r²SCAN predicts that CdSnGe₂O₇ in C2 has a unit-cell parameter a of 6.912 Å, a unit-cell edge length b of 8.670 Å, a lattice parameter c of 4.866 Å, a mass per unit volume of 5.689 g cm⁻³, a nearest-neighbor distance averaged over all atoms of 1.817 Å and a lattice angle β of the conventional cell of 102.1 deg.
PBEsol predicts that TaRuCoAl in P4mm has a unit-cell parameter a of 3.067 Å, a lattice parameter c of 5.796 Å, a mass per unit volume of 11.21 g cm⁻³ and a nearest-neighbor distance averaged over all atoms of 2.587 Å.
PBE+D3(BJ) gives GeSSe in P3m1 (+1% uniaxial strain along [11-20]) a unit-cell parameter a of 3.500 Å, a lattice parameter c of 11.71 Å, a mass per unit volume of 4.877 g cm⁻³, a nearest-neighbor distance averaged over all atoms of 2.488 Å, a shortest S nearest-neighbour distance of 2.433 Å and a longest S–neighbour distance in the first coordination sphere of 2.457 Å. As measured, unstrained GeSSe (α) has a density of 4 g/cm³.
PBE+U gives Tl₄Fe₃CoO₈ in P2 a unit-cell parameter a of 5.445 Å, a unit-cell edge length b of 6.326 Å, a lattice parameter c of 6.683 Å and a lattice angle β of the conventional cell of 105.9 deg.
PBE gives FeNi₅ in P3̄m1 a unit-cell parameter a of 2.495 Å, a lattice parameter c of 12.26 Å, a mass per unit volume of 8.775 g cm⁻³, a nearest-neighbor distance averaged over all atoms of 2.490 Å, a shortest Fe nearest-neighbour distance of 2.495 Å and a longest Fe–neighbour distance in the first coordination sphere of 2.507 Å.
PBEsol predicts that ZrMo₅N₆ in C2/m (+2% biaxial strain in the (010) plane) has a unit-cell parameter a of 15.16 Å, a unit-cell edge length b of 2.839 Å, a lattice parameter c of 5.805 Å, a mass per unit volume of 8.704 g cm⁻³, a nearest-neighbor distance averaged over all atoms of 2.168 Å and a shortest Zr nearest-neighbour distance of 2.257 Å.
PBE predicts that Pb2ZrTiO6 in P4mm (-3% uniaxial strain along [110]) has a unit-cell parameter a of 3.919 Å, a lattice parameter c of 9.528 Å, a mass per unit volume of 7.371 g cm⁻³, a nearest-neighbor distance averaged over all atoms of 2.054 Å, a shortest Ti nearest-neighbour distance of 1.749 Å and a longest Ti–neighbour distance in the first coordination sphere of 1.749 Å.
r²SCAN gives KSrWNbO6 in F-43m a unit-cell parameter a of 7.977 Å, a mass per unit volume of 6.535 g cm⁻³ and a nearest-neighbor distance averaged over all atoms of 2.145 Å.